DFT results

compound  symmetry  method  remark  E_f [eV per atom]
Zr5Se6Te4  P-3m1, No. 164  DFT-r2SCAN  doubtful: it includes the strain energy of another functional's geometry  -1.36
Ba2CoZnN  P4/mmm, No. 123  DFT-HSE06  -  -0.10
Hf5WCo4  P4/mmm, No. 123  DFT-HSE06  -  -0.39
IrGa4Al  I4/mcm, No. 140  DFT-r2SCAN  -  -0.35
Pb5SnZnSe7  R3m, No. 160  OFR2  doubtful: it includes the strain energy of another functional's geometry  -0.55
PtAgCu2Al6  P3m1, No. 156  DFT-r2SCAN  -  -0.36
In5Ga3Te8  P3m1, No. 156  r²SCAN+D3(BJ)  -  -0.42
PbSn4O9  C2, No. 5  DFT-HSE06  -  -1.44
Ti4CoNi3Si4  Pm, No. 6  DFT-r2SCAN  -  -0.84
MnCo2Ga3  P4/mmm, No. 123  DFT-r2SCAN  -  -0.19
Sc4Sb3Se  Cmmm  BEEF-vdW  -  -1.06
Pb4GeS2Se3  R-3m  optB88-vdW  -  -0.61